Within AM05, Pb₄Cs₄I₇Cl₅ (Pm, #6) (remark: doubtful: it includes the strain energy of another functional's geometry) is found to have an energy of mixing ΔE_mix (reference states: CsPbI₃ and CsPbCl₃, both in space group Pnma) of 21.47 meV/atom.